DFT results

[LAK on r2SCAN geometries] reduced-density amorphous InGaZnO4 (ρ = 5.53 g cm⁻³), O atom (bonded to 1 In and 2 Ga; 2.95 Å from the defect) at interstitial H (charge -1; as H on metal; nearest metals Ga at 1.6 Å, Zn at 1.7 Å, Ga at 3.1 Å, Ga at 3.1 Å and Ga at 3.1 Å) (remark: such values missed their lab check; a learned potential made the glass; usually not the lowest form at this charge): ¹⁷O quadrupole coupling constant (C_Q) = 5.48 MHz